First-principles data

When Ag5Pb2O6 (P-31m) is calculated with DFT (r2SCAN), the ΔE_f is -0.6 eV atom⁻¹.
We ran hybrid DFT (HSE06) on Sr7Pa4MoF44 (P1, no. 1) and found that its calculated band gap is 3.5 eV.
We ran DFT (PBEsol) on CaGe (Cmcm, no. 63) and found that its cell volume per atom is 24 Å³/atom.
We ran evGW0 on ZnSnAsP (I212121, no. 24) and found that its calculated band gap is 1.2 eV.
When CaTl2 (P63/mmc) is calculated with r2SCAN+rVV10, the elongation ratio of the Wulff shape is 1, the flatness of the Wulff construction is 1.092, the Wulff-averaged surface energy is 0.70 J/m^2, the formation energy of a 5 nm nanoparticle is -0.225 eV atom⁻¹ and the sphericity (Wulff construction) is 0.96.
When Zn3TeSe2 (Cc, no. 9) is calculated with r2SCAN+rVV10, the volumetric mass density is 5.50 g cm⁻³, the energy relative to the most stable decomposition products is 14 meV per atom and the cohesive energy is 2.88 eV atom⁻¹.
When antifluorite Mg2Ge (Fm-3m) is calculated with G0W0 with spin-orbit coupling, the calculated band gap is 0.7 eV. Experimentally, it has a band gap of 0.54 eV (antifluorite, 298 K).
We ran r2SCAN+rVV10 on AgCuIn2Se4 (I-4, no. 82) and found that its cell volume per atom is 26 Å³/atom.